| crystal | symmetry | system | theory | remark | result |
|---|---|---|---|---|---|
| AlAs | F-43m | Cd on Al's site at the antiphase boundary on (110), after sliding sideways from the ideal structure, charge -1 | r²SCAN | not checked against measurements; the reference site may not be converged | E_seg at the site nearest the fault plane, negative for binding 0.102 eV; minimum segregation energy among sites near the fault, negative if attractive -0.106 eV |
| initially bare bixbyite Y2O3(111), after adsorbing 9.3 HF per nm² | - | 1.94 nm² cell | r2SCAN+rVV10 | a rebuilt layer, which a real surface needn't reach; from a provisional projection | back-bond strength as mean ICOHP before modification, O–Y bonds that stay intact at surface O bonding to 1 added H -4.20 eV; mean ICOHP of the intact O–Y back bonds after modification, for surface O bonded to 1 added H -2.80 eV |